First-principles data

r2SCAN predicts that SiO₂ [Immm] has a ρ_calc of 1.51 g cm⁻³, a decomposition energy (negative if stable) of 28 meV/atom and a crystal binding energy relative to isolated atoms of 6.44 eV atom⁻¹. When SiO2 (amorphous, silica glass) is measured, the cohesive energy is 6.42 eV per atom (mean atomisation enthalpy). When SiO2 (hexagonal quartz-like) is measured, the density is 2.65 g/cm³.
r2SCAN gives ordered In₂.₅Ga₀.₅Pb₂ [P4/m] an average volume per atom of 27.7 Å³/atom.